Calculated properties

| formula | space group | functional | energy of formation [eV/atom] |
|---|---|---|---|
| Ga2GeO5 | Pnnm | HSE06 | -1.87 |
| Mg2TlSn2As5 | P1 | r2SCAN | -0.30 |